{"compound": "AcLaTl2Se4", "space_group": "P2/m", "method": "r2SCAN meta-GGA", "energy of formation [eV per atom]": -1.7}
{"compound": "tetragonal La1 Mg1 Pd2", "space_group": "P4/mmm", "method": "DFT (PBEsol)", "energy of formation [eV per atom]": -0.7}
{"compound": "trigonal H6 Ir1 K1 Pb1", "space_group": "P3m1", "method": "PET-OMAD-S (machine-learned potential)", "energy of formation [eV per atom]": -0.2}
{"compound": "Nb2VCN2", "space_group": "Cm", "method": "r2SCAN meta-GGA", "energy of formation [eV per atom]": -1.0}
{"compound": "orthorhombic Al4 Cu1 Ni3", "space_group": "Cmmm", "method": "r2SCAN meta-GGA", "energy of formation [eV per atom]": -0.6}
{"compound": "hexagonal ordered ZrSe1.5Te0.5", "space_group": "P-6m2", "method": "DFT-LDA", "remark": "doubtful: it includes the strain energy of another functional's geometry", "energy of formation [eV per atom]": -1.1}
{"compound": "ScAu2Zn", "space_group": "P4/mmm", "method": "MACE-MPA-0 (machine-learned potential)", "energy of formation [eV per atom]": -0.6}
{"compound": "monoclinic K1 N9 Na2", "space_group": "C2/m", "method": "DFT (PBEsol)", "energy of formation [eV per atom]": -0.2}
{"compound": "orthorhombic Mn1 Nb1 Ta1", "space_group": "Imma", "method": "DFT-LDA", "remark": "doubtful: it includes the strain energy of another functional's geometry", "energy of formation [eV per atom]": 0.1}
{"compound": "orthorhombic Ag1 Al2 Cu3", "space_group": "Cmmm", "method": "SevenNet-0 (machine-learned potential)", "energy of formation [eV per atom]": -0.2}
{"compound": "trigonal ordered SnTe1.25Se0.75", "space_group": "P3m1", "method": "rVV10", "energy of formation [eV per atom]": -0.2}
{"compound": "cubic ordered InAs0.75P0.25", "space_group": "Pm-3m", "method": "r²SCAN+D4", "energy of formation [eV per atom]": -0.1}